Calculated properties

Formula & Symmetry & Theory & Remark & Formation energy [eV/atom] \\
\hline
Ta$_{3}$TiMn$_{8}$Al$_{4}$ & No. 221 & PBEsol & - & -0.3 \\
Fe$_{3}$Ge & No. 221 & r2SCAN & - & -0.1 \\
Cd$_{2}$Zn$_{3}$HgS$_{5}$Te & No. 1 & PET-OMat-S (machine-learned potential) & - & -0.6 \\
ordered Mg$_{0.6}$Zn$_{0.3}$Hg$_{0.1}$S$_{0.2}$Te$_{0.8}$ & No. 8 & PBEsol & - & -0.6 \\
ordered AgCNTe$_{0.75}$S$_{0.25}$ & No. 6 & PET-MAD-S 1.6 (machine-learned potential) & - & 0.3 \\
HfVS2Se2 & C2/m & HSE06+D3(BJ) & doubtful: it includes the strain energy of another functional's geometry & -1.3 \\
ordered Cd$_{0.25}$Hg$_{0.25}$Zn$_{0.5}$Te & No. 6 & r2SCAN & - & -0.5 \\
HfNiAl & No. 189 & r2SCAN & - & -0.7 \\